crystal; symmetry; case; method; remark; result
monoclinic Ca2 O6 Sc3; C2/m, No. 12; -; v2-sregTM; -; density of states within about 0.4 eV of the Fermi level 0.258 states/eV per atom
CoRu8; I4/mmm; -; GFN1-xTB (tight binding); -; volume 13.6 Å³/atom
Na2UO4; Pbam; +4.5% shear strain between [010] and [100]; r2SCAN; -; "mean distance to the nearest neighbour 2.118 Å; shortest distance from U to its first shell of neighbours 1.909 Å; longest distance from U to its first shell of neighbours 1.928 Å"
orthorhombic Au1 Ge1 Rh1 S4; Imma, No. 74; under biaxial strain of -2.25% in the (100) plane, other dimensions fixed; HSE06; -; "mean distance to the nearest neighbour 2.339 Å; shortest distance from Au to its first shell of neighbours 2.365 Å; longest distance from Au to its first shell of neighbours 2.412 Å"
tetragonal Al1 Cu6 Ni1; P4/mmm, No. 123; -; PBEsol; -; "density of states within about 0.2 eV of the Fermi level 0.418 states/eV per atom; shear modulus (Hill average) 63.17 GPa; Young's modulus (Hill average) 168.3 GPa; elastic constant C11 210.9 GPa; elastic constant C12 145.4 GPa; elastic constant C13 146.3 GPa"
orthorhombic Fe4 Mn1 Pt3; Pmm2, No. 25; -; MACE-MPA-0 (machine-learned potential); not the ground state; lowest optical phonon at the zone centre (negative if imaginary) 47.33 cm⁻¹
monoclinic Ag2 Au6 Mn1; C2/m, No. 12; under biaxial strain of +2.4% in the (100) plane, other dimensions fixed; LDA; -; "density of states within about 0.2 eV of the Fermi level 0.323 states/eV per atom; spin polarisation near the Fermi level -6.29 %; largest spin moment on one atom 4.192 μB"
tetragonal Mg4 S2 Se3 Zn1; I-4m2, No. 119; -; SevenNet-l3i5 (machine-learned potential); -; volume 24.7 Å³/atom
orthorhombic Mo3 Ta3 W2; Pmmm, No. 47; +2% isotropic strain within the (001) plane; PBEsol; -; "density of states within about 0.2 eV of the Fermi level 0.523 states/eV per atom; energy relative to the unstrained cell 18.82 meV/atom; mean in-plane stress, positive in tension 9.267 GPa"
orthorhombic Br1 Cl3 Cs1 Fr3; Amm2, No. 38; -; mBEEF; -; median energy of the optical transitions 11.53 eV
monoclinic Mo1 Pt2 Se5 Te1; Cm, No. 8; -; HSE06; -; theoretical smallest direct gap 0.491 eV
NbSi3C2Ge2; P-4m2; -; r2SCAN; -; volume 14.6 Å³/atom